- Au$_7$Cu$_2$In$_2$ (Immm), -1.5% biaxial strain parallel to (001): GGA-PBEsol volume 17 Å³ per atom
- Pt$_2$Zn$_4$AlSi (P-6m2): GGA-PBEsol E$_f$ -0.4 eV/atom